Compound & Symmetry & Case & Functional & Result \\
\hline
TaCoNi(100) slab & I4mm & 4.7 Å thick film & PBEsol+DMFT & largest lasting moment of a d shell in the paramagnet 0.730 μB; largest instantaneous moment of a d shell 1.546 μB; mass enhancement of the quasiparticles 2.023 \\
CrAsTe(100) slab & Pca2₁ & 6.3 Å thick film & PBEsol+DMFT & largest lasting moment of a d shell in the paramagnet 3.577 μB; largest instantaneous moment of a d shell 3.766 μB \\
L12 Fe₃Ga & Pm3̄m & Cu-for-Ga substitution, sublattice concentration 1/8 & PBEsol+DMFT & largest lasting moment of a d shell in the paramagnet 1.666 μB; largest instantaneous moment of a d shell 2.269 μB \\
D022 VAl₃ & - & - & PBEsol+DMFT & largest lasting moment of a d shell in the paramagnet 0.152 μB; largest instantaneous moment of a d shell 1.846 μB \\
NiRu8 & I4/mmm & - & PBEsol+DMFT & largest lasting moment of a d shell in the paramagnet 0.136 μB; largest instantaneous moment of a d shell 1.594 μB; mass enhancement of the quasiparticles 1.262 \\
PtPdTe₂Se₂ & Pc & - & PBEsol+DMFT & largest lasting moment of a d shell in the paramagnet 0.039 μB; largest instantaneous moment of a d shell 0.815 μB \\
MnRh2In & P4/mmm & neutral Rh-on-In antisite, under -1% of biaxial strain in the (001) plane, 32-atom cell & PBEsol+DMFT & largest lasting moment of a d shell in the paramagnet 3.848 μB; largest instantaneous moment of a d shell 3.973 μB \\
YFe₂Ga₂C & P4/mmm & - & PBEsol+DMFT & largest lasting moment of a d shell in the paramagnet 0.451 μB; largest instantaneous moment of a d shell 1.787 μB \\